In experiments on GaN (Fm-3m), the bulk modulus is 208 GPa (NaCl type, bulk material, high-pressure phase, high-pressure X-ray diffraction). PBEsol predicts that rock-salt GaN has a bulk modulus of 232 GPa.